Calculated properties

tetragonal Al4ZnCu3La2 (P-4m2, #115), neutral vacant aluminum site (Va_Al) (site 3 of 3), relative to the pure elements, supercell of 30 atoms
functional: PBEsol
E_f: 1.87 eV

SnSi2Ge3 (Pm), neutral Sn vacancy (site 1 of 2), 24-atom cell, from the pure elements
functional: HSE06
remark: doubtful: it includes the strain energy of another functional's geometry
E_f: 2.89 eV

triclinic Ta2Hf2C3 (P-1, #2), neutral carbon interstitial (C_i), relative to the pure elements, supercell of 35 atoms
functional: r2SCAN
E_f: -1.16 eV

orthorhombic Hg2Cd2STe3 (Pmm2, #25), neutral hydrogen at an interstitial site (H_i), relative to the pure elements, supercell of 32 atoms
functional: PBEsol
E_f: 0.79 eV

MnPdP (P4/nmm), neutral Mn vacancy, 24-atom cell, from the pure elements
functional: PBEsol
E_f: 1.42 eV

orthorhombic Al4P3As (Amm2, #38), neutral vacant phosphorus site (Va_P) (site 2 of 4), relative to the pure elements, supercell of 32 atoms
functional: PBEsol+D3
remark: doubtful: it includes the strain energy of another functional's geometry
E_f: 4.11 eV

tetragonal Mg2NaRbP2 (P4mm, #99), neutral vacant phosphorus site (Va_P) (site 1 of 2), relative to the pure elements, supercell of 24 atoms
functional: MACE-MPA-0 (machine-learned potential)
E_f: 2.64 eV

monoclinic In7Mg2Ba3 (C2/m, #12), neutral vacant indium site (Va_In) (6-fold site), relative to the pure elements, supercell of 36 atoms
functional: PBEsol
E_f: 1.27 eV

Nb10Si6C (P-31m), neutral Si vacancy, 34-atom cell, from the pure elements
functional: HSE06
remark: doubtful: it includes the strain energy of another functional's geometry
E_f: 3.67 eV

trigonal Ga5InAs4Sb2 (P3m1, #156), neutral vacant gallium site (Va_Ga) (site 2 of 5), relative to the pure elements, supercell of 36 atoms
functional: PBEsol
remark: doubtful
E_f: 1.67 eV

tetragonal Sn2Mg6Sr (P4/mmm, #123), neutral vacant strontium site (Va_Sr), relative to the pure elements, supercell of 36 atoms
functional: optB88-vdW
remark: doubtful: it includes the strain energy of another functional's geometry
E_f: 2.64 eV

cubic Ag2Pd6B (Fm-3m, #225), neutral vacant silver site (Va_Ag), relative to the pure elements, supercell of 36 atoms
functional: r2SCAN
remark: doubtful
E_f: 1.61 eV

monoclinic AlMnB (C2/m, #12), neutral vacant aluminum site (Va_Al), relative to the pure elements, supercell of 36 atoms
functional: HSE06
remark: doubtful: it includes the strain energy of another functional's geometry
E_f: 2.98 eV

triclinic FeCs4O3 (P-1, #2), neutral vacant oxygen site (Va_O) (7-fold site), relative to the pure elements, supercell of 32 atoms
functional: PBEsol
E_f: 4.54 eV

trigonal Cs3H2F (P-3m1, #164), neutral vacant cesium site (Va_Cs) (next to 3 F and 3 H), relative to the pure elements, supercell of 24 atoms
functional: r2SCAN+D3(BJ)-ATM
E_f: 3.31 eV

Ge5Si4C (Cm), neutral Si vacancy (site 3 of 4), 30-atom cell, from the pure elements
functional: BEEF-vdW
remark: doubtful: it includes the strain energy of another functional's geometry
E_f: 0.36 eV

Sr2AgGe2 (C2/m), neutral Ag vacancy, 30-atom cell, from the pure elements
functional: r2SCAN
remark: doubtful: it includes the strain energy of another functional's geometry
E_f: 0.84 eV

monoclinic NiMnBi2O6 (P21/c, #14), neutral vacant nickel site (Va_Ni), relative to the pure elements, supercell of 40 atoms
functional: HSE06
remark: doubtful: it includes the strain energy of another functional's geometry
E_f: 4.48 eV

triclinic MoW3Se5Te3 (P1, #1), neutral vacant tungsten site (Va_W) (next to 3 Se and 3 Te), relative to the pure elements, supercell of 24 atoms
functional: r2SCAN+rVV10
E_f: 3.31 eV

tetragonal Mo4Ta3Ti (P4/mmm, #123), neutral vacant tantalum site (Va_Ta) (site 2 of 3), relative to the pure elements, supercell of 32 atoms
functional: r2SCAN
E_f: 4.45 eV

triclinic Zr4Hf4Sc3 (P-1, #2), neutral vacant scandium site (Va_Sc) (next to 5 Hf, 2 Sc and 5 Zr), relative to the pure elements, supercell of 44 atoms
functional: r2SCAN
E_f: 2.17 eV

tetragonal Zn4TaZr5 (P4/mmm, #123), neutral vacant zinc site (Va_Zn) (next to 1 Ta, 5 Zn and 8 Zr), relative to the pure elements, supercell of 40 atoms
functional: PET-OMat-S (machine-learned potential)
E_f: 1.55 eV

tetragonal AlYN2 (P-4m2, #115), neutral vacant yttrium site (Va_Y), relative to the pure elements, supercell of 32 atoms
functional: PBEsol
E_f: 7.25 eV

Zr2Ti3C5 (R-3m), neutral Zr vacancy, 40-atom cell, from the pure elements
functional: r2SCAN
E_f: 9.32 eV